First-principles data

compound	space group	system	functional	largest principal value of the r2SCAN BTE lattice thermal conductivity tensor at room temperature [W/m-K]	directionally averaged lattice thermal conductivity κ_l at room temperature for a monoisotopic composition (Peierls–Boltzmann equation, r2SCAN) [W/m-K]	four-phonon contribution to the total scattering rate of heat-carrying phonons at room temperature (BTE, r2SCAN) [%]	mean free path above which phonons carry half of the heat at room temperature (Boltzmann transport, r²SCAN) [nm]	κ_L along a at room temperature (BTE, r2SCAN) [W/m-K]	b-axis κ_l at room temperature obtained by solving the BTE with the r²SCAN functional [W/m-K]
HgRb2Ge	Cmcm	temperature: 300	r2SCAN meta-GGA	0.68	0.59	20.0	5.4	0.68	0.48
AuCuAgY3Te6	P3	temperature: 300	r2SCAN meta-GGA	0.62	0.56	24.0	37.3	0.62	0.62